Compound  System  Method  Remark  Energy of the transition state less that on the clean surface, both relative to the gas [eV]
the reaction CH3CH2OH* → CH3CH2O* + H* on Ru(0001) precovered with 2.0 CH2CHCHCH2 per nm²  1.02 nm² cell  optB88-vdW//rev-vdW-DF2  the same calculation in rev-vdW-DF2 missed its lab check on clean surfaces' barriers; it binds differently on the clean surface  -0.05
the reaction CH3OH* → CH3O* + H* on Ir(211) precovered with 1.6 (MeCp) per nm²  1.82 nm² cell  RPBE//rev-vdW-DF2  the clean surface's cell may differ in width  0.06
Al(CH<sub>3</sub>)<sub>3</sub>(a) → Al(CH<sub>3</sub>)<sub>2</sub>(a) + CH<sub>3</sub>(a) on chlorine-precovered molybdenum (321) at 7.2 Cl nm⁻²  1.11 nm² of surface per periodic cell  rev-vdW-DF2  this method missed its lab check on clean surfaces' barriers; the layer rearranges into a higher form than its reference, and a lower one may exist; the clean surface's value is doubtful  1.93
decomposition of surface-bound RhCl3 to surface-bound RhCl2 and Cl on Rh(111) with 23.8 coadsorbed B atoms per nm²  1.01 nm² surface supercell  RPBE//rev-vdW-DF2  the layer has a lower arrangement that the search missed; the saddle has no imaginary mode on a rigid slab; the surface itself rearranges; counts from the reactant's rearranged layer; the saddle is mainly another motion than the bond's breaking; the clean surface's value is doubtful  -1.57